Q: What does HSE06+D3(BJ)//r²SCAN+rVV10 give for a single Ni atom adsorbed on monolayer 1T-PtSe$_{2}$ (unreacted adsorbed state) (remark: the same calculation in r2SCAN+rVV10 missed its lab check)?
A: The adatom binding energy E$_{b}$, free-atom reference (positive = bound) is 1.62 eV.